Simulation summary

* gas-phase abstraction Ir(acac)3 + H → Ir(CH3C(O)CHC(CH2)O)(acac)2 + H2, acac: acetylacetonate: ωB97X-D3(BJ) Ir Hirshfeld charge (first product) 0.37 e, length of the new H-H bond in the second product 0.76 Å, Mayer bond index for the second product's new H-H bond 1.00